PdSi (Pnma, #62), off-center O_Pd | r2SCAN + defect scattering theory (remark: not checked against measurements) | residual resistivity in the dilute limit (averaged over directions) 25.2 μΩ cm per at.% | residual resistivity in the dilute limit (along a) 18.4 μΩ cm per at.% | residual resistivity in the dilute limit (along b) 28.4 μΩ cm per at.% | residual resistivity in the dilute limit (along c) 28.6 μΩ cm per at.%
Zn7Nb6 (R-3m, #166) | r2SCAN+rVV10//rev-vdW-DF2 (remark: not checked against measurements) | harmonic enthalpy of formation at 298 K -0.213 eV/atom
ZrB2 (P6/mmm, #191), Mo_i migration | optB86b-vdW on r2SCAN geometries (remark: not checked against measurements) | migration barrier (within the (001) plane) 1.65 eV | migration barrier (in all three dimensions) 1.68 eV | energy of the true interstitial above the lowest form, where it takes a host atom's site 0.83 eV | migration barrier as a true interstitial, never resting on a host atom's site 0.82 eV
non-crystalline In–Ga–Zn oxide with [In]:[Ga]:[Zn] = 1:1:4, O atom (bonded to 2 Ga and 1 Zn; 2.52 Å from the defect) at an O vacancy holding one H (charge +1; as H on metal; the missing O was bonded to 1 In, 1 Ga and 2 Zn; nearest metals Ga at 1.9 Å, Zn at 2.0 Å, In at 2.5 Å, Zn at 2.6 Å and Zn at 3.3 Å) | r2SCAN (remark: not checked against measurements; a learned potential made the glass; without the cell's charged background, about 0.2 eV higher per unit of positive charge; with the core hole its sign may differ) | initial-state O 1s binding-energy shift (relative to its element's mean in the defect-free film) 0.20 eV | initial-state O 1s binding-energy shift (relative to the same atom without the defect) 0.19 eV
Mo(C6H6)(CO)(a) → Mo(CO)(a) + C6H6(a) on oxygen-precovered molybdenum (110) at 8.0 O nm⁻², 1.12 nm² cell | rev-vdW-DF2 (remark: this method missed its lab check on clean surfaces' barriers; the barrier may be too high, as the path starts above the reactants' lowest state; the layer rearranges into a higher form than its reference, and a lower one may exist; only an estimate, as no saddle converged; it binds differently on the clean surface) | energy of the transition state less that on the clean surface, both relative to the gas 2.74 eV
non-crystalline SiO2 with 4.1 surface OH groups per square nanometer, reaction [C4H7O2]* + Ru(tmm)(CO)3 → [C4H7O2]Ru(tmm)(CO)2* + CO (Ru(tmm)(CO)3 = tricarbonyl(trimethylenemethane)ruthenium) at a full inhibitor layer of butanoic acid (bound by nPrCOOH + OH* → C4H7O2* + H2O; 3.4 per nm²), less one molecule per cell,, 1.45 nm² cell, gas at 10 Pa | transition-state theory on rev-vdW-DF2//r2SCAN+rVV10 (remark: not checked against measurements; an unconfirmed saddle; one patch of a glass that a learned potential made; the separated products may be too high; the slab has a lower form; with estimated vibrations) | log10 of the net rate per site in s⁻¹, ignoring competing reactions (150 °C) -15.6 | log10 of the net rate per site in s⁻¹, ignoring competing reactions (250 °C) -12.9 | log10 of the net rate per site in s⁻¹, ignoring competing reactions (350 °C) -11.1
O3 adsorbed on OH-terminated 4H-SiC(0001), with one OH on each top Si atom, coverage 1.02 per nm², intact | RPBE-D3//r2SCAN+rVV10 (remark: not checked against measurements; the gap nearly closes, so it's sensitive to the cell and method; an idealized termination) | adsorption energy (negative if bound) -0.16 eV
the aqueous reaction HF + GaCl2(SbH2)(H2O) → GaFCl2(H2O) + SbH3, undissociated molecules at 1 mol/L in pure water, no explicit solvent | LC-ωPBE-D3(BJ)/SMD//B3LYP-D4 (remark: checked against only a few measurements; the continuum hydrates HF too weakly) | Gibbs energy of reaction at 25 °C -28.0 kJ/mol